HSE06 gives a Ru2PtNiAl4(110) slab (space group P4/mmm) (8.5 Å film) (remark: doubtful: it includes the strain energy of another functional's geometry) a surface energy of 2.09 J m⁻². r²SCAN gives an AmCl3(10-10) slab (space group P63/m) (12.7 Å film) an EA of 6.44 eV. WC predicts that ordered Hf0.5Zr1.5Pd (space group P4mm) (remark: doubtful: it includes the strain energy of another functional's geometry) has an enthalpy of formation of -0.51 eV/atom. PET-MAD-S 1.6 (machine-learned potential) gives Zn3SSe2 (space group I-4m2) an enthalpy of formation of -0.91 eV/atom. OFR2 gives Zr2MoSi2 (space group P4/mbm) a density of states N(E) averaged over approximately E_F ± 0.4 eV of 0.399 states/eV per atom. HSE06 predicts that a Ru-for-Pd substitution in L12 PdCu3 (1 in 8) has a ΔE_sub of 2.24 eV. WC predicts that Ti3VMoC5 (space group Cm) has a calculated E_gap of 0.00 eV. HSE06 gives a P-for-S substitution in ordered CuBS0.5Se1.5 (space group C2) (1 in 4) (remark: doubtful: it includes the strain energy of another functional's geometry) a ΔE_sub of 1.17 eV.